We ran r2SCAN on cubic aluminum (Fm$\bar{3}$m, no. 225) (shear plane (111), shear direction [11$\bar{2}$], isotropic tension held at 2 GPa, remaining stresses relaxed, with the hydrostatically expanded crystal as the stress and strain reference) and found that its true (Cauchy) shear stress when sheared by 1.4% is 0.50 GPa, its true (Cauchy) shear stress when sheared by 3.5% is 1.23 GPa, its true (Cauchy) shear stress when sheared by 7% is 2.36 GPa, its true (Cauchy) shear stress when sheared by 10.5% is 3.07 GPa and its true (Cauchy) shear stress when sheared by 14% is 3.51 GPa.
When a Ga atom (bonded to 4 O; 3.91 Å from the defect) at an O vacancy holding one H (charge -1; as H on metal; the missing O was bonded to 3 In and 1 Ga; nearest metals In at 1.6 Å, In at 1.7 Å, In at 2.5 Å, In at 3.3 Å and In at 3.4 Å) in amorphous In-Ga-Zn oxide (In:Ga:Zn = 4:1:1) is calculated with r2SCAN (remark: such values missed their lab check; a learned potential made the glass; it may ionize in a larger cell; metals trap two of the electrons, and in HSE06 such forms are almost never as stable as charge +1), the ⁷¹Ga quadrupolar coupling constant C_Q is -12.2 MHz and the asymmetry parameter η of the electric field gradient tensor is 0.75.
When the reaction O-H* + Ru(dmpd)2 → O-Ru(dmpd)* + Hdmpd (Ru(dmpd)2 = bis(2,4-dimethylpentadienyl)ruthenium) on OH-terminated amorphous TiO$_2$ (4.1 OH nm⁻²) (1.46 nm² supercell) is calculated with HSE06-D3(BJ)//r2SCAN+rVV10 (remark: not checked against measurements; one patch of a glass that a learned potential made), the adsorbed-product state energy with respect to the isolated reactants is -1.48 eV, the ΔE, separated reactants → separated products is 0.42 eV and the ΔE$_{des}$ (gaseous product) is 1.89 eV.
We ran HSE06-D3(BJ)//r2SCAN+rVV10 on the reaction PH3(g) → PH2* + H* (dissociative adsorption) at the two atoms of one dimer (bare Si and bare Si) on clean Si(001)-(2×1) with one Ge substituted at the closest like top-layer site that is not bonded to the reaction site (2.36 nm² surface cell) (remark: not checked against measurements) and found that its reaction energy ΔE, separated reactants → product is -2.40 eV.
When a Zn atom (bonded to 4 O; 3.52 Å from the defect) at an O vacancy holding one H (charge +1; as H on metal; the missing O was bonded to 1 In and 3 Zn; nearest metals Zn at 1.7 Å, In at 2.2 Å, Zn at 2.4 Å, Zn at 2.5 Å and In at 3.3 Å) in amorphous In-Zn mixed oxide with a molar In-to-Zn ratio of 1:1 is calculated with LAK on r2SCAN geometries (remark: such values missed their lab check; a learned potential made the glass), the ⁶⁷Zn quadrupolar coupling constant C_Q is 22.2 MHz.
When the gas-phase dissociative electron attachment e⁻ + MeNHNH2 → NHMe⁻ + NH2 (parent molecule: methylhydrazine) is calculated with CCSD(T)//ωB97X-D3(BJ) (remark: not checked against measurements), the 0 K thermochemical threshold energy is 2.22 eV.
We ran scalar-relativistic r2SCAN on a pair of neutral Sb and Ir atoms in vacuum (lowest state found, E(AB) − E(A) − E(B)) (remark: not checked against measurements) and found that its pair potential V(r) at r = 0.4 Å is 8503.2 eV, its pair potential V(r) at r = 0.45 Å is 5909.5 eV, its pair potential V(r) at r = 0.5 Å is 4246.6 eV, its pair potential V(r) at r = 0.6 Å is 2351.3 eV, its pair potential V(r) at r = 0.7 Å is 1352.2 eV and its pair potential V(r) at r = 0.8 Å is 799.2 eV.
We ran RPBE on rev-vdW-DF2 geometries on one Ta atom on a free-standing pristine TaS$_2$ monolayer with the trigonal prismatic 1H structure (remark: not checked against measurements) and found that its through-plane migration barrier across the sheet from the landing site is 2.70 eV.